Computed values

With PBE+D3(BJ), we obtain for the (11-20) surface of CdSiAs2 in R3m (8.2 Å film) an electron affinity χ of 4.39 eV. As measured, CdSiAs2 (chalcopyrite, I-42d) has an electron affinity of 3.85 eV. With PBEsol, we obtain for a (11-20)-oriented RbLuOS surface in R3m (5.5 Å thin film) an electron affinity χ of 1.80 eV. Calculations on a (110)-oriented zinc-blende aluminum phosphide surface in F-43m (5.8 Å thin film) with PBE0@PBE yield an electron affinity χ of 4.70 eV. With PBEsol, we obtain for the (11-20) surface of KNaF2 in R-3m (5.2 Å film) an electron affinity χ of 1.11 eV. With PBEsol, we obtain for a (001)-oriented cesium iodide surface in Fm-3m (15.3 Å thin film) an electron affinity χ of 1.56 eV. Experiment gives CsI (Pm-3m) an electron affinity of 0.1 eV. With PW91, we obtain for a (100)-oriented HfSnO4 surface in Cmmm (6.8 Å thin film) an electron affinity χ of 5.89 eV. Calculations on an ultrathin sheet of CuTe2Cl in P21/c (1 monolayer) with PBE+D3 yield an electron affinity χ of 4.00 eV. Calculations on a (100)-oriented InGa2Sb3 surface in I-4m2 (8.8 Å thin film) with r2SCAN+rVV10 yield an electron affinity χ of 4.02 eV. With HSE06@PBE, we obtain for a (11-20)-oriented cesium oxide surface in R-3m (4.3 Å thin film) an electron affinity χ of 1.20 eV. Experimentally, Cs2O (R-3m) has an electron affinity of 0.6 eV (n-type). Calculations on a (11-20)-oriented Al3PAs2 surface in P3m1 (8.0 Å thin film) with SCAN yield an electron affinity χ of 4.24 eV. Calculations on an ultrathin sheet of WMoS3Te in Pmn21 (2 monolayers) with HSE06@PBE (remark: doubtful) yield an electron affinity χ of 4.87 eV. Calculations on a sheet of CdCl2 in R-3m (2 layers) with PBEsol+D3(BJ) yield an electron affinity χ of 3.77 eV. With LDA, we obtain for a (11-20) film of AlSb (about 11 Å thick, with As for the outermost Sb) an electron affinity χ of 4.21 eV. With PBEsol, we obtain for a (010)-oriented TaNbO5 surface in Cm (5.8 Å thin film) an electron affinity χ of 3.74 eV. With HSE06@PBE, we obtain for a (11-20)-oriented delafossite silver gallium oxide surface in R-3m (6.0 Å thin film) an electron affinity χ of 4.29 eV. Calculations on the (111) surface of Cs2SnI6 in Fm-3m (20.0 Å film) with PBEsol yield an electron affinity χ of 5.46 eV. Calculations on a (10-10)-oriented hexagonal InGaO3 surface (11.4 Å thin film) with PBEsol yield an electron affinity χ of 5.13 eV. With PBEsol, we obtain for the (11-20) surface of InGaAsSb in P3m1 (6.6 Å film) an electron affinity χ of 4.22 eV. Calculations on the (001) surface of HfZrO4 in P21 (15.9 Å film) with PBE yield an electron affinity χ of 1.62 eV. With PBE, we obtain for a (010)-oriented MgLa2TiO6 surface in P21/c (11.3 Å thin film) an electron affinity χ of 2.76 eV. With r2SCAN, we obtain for a (11-20)-oriented PbHCl surface in P63/mmc (7.8 Å thin film) an electron affinity χ of 3.22 eV. Calculations on a (0001)-oriented 4H-germanium surface in P63/mmc (13.4 Å slab, dangling bonds saturated with H) with LDA yield an electron affinity χ of 3.44 eV. With LDA, we obtain for a (10-10)-oriented potassium aluminum molybdate surface in P-3m1 (9.7 Å thin film) an electron affinity χ of 6.08 eV. Calculations on the (11-20) surface of w-BN in P63mc (5.1 Å film) with LDA yield an electron affinity χ of 3.00 eV. In experiments on BN (cubic, F-43m), the electron affinity is -0.3 eV.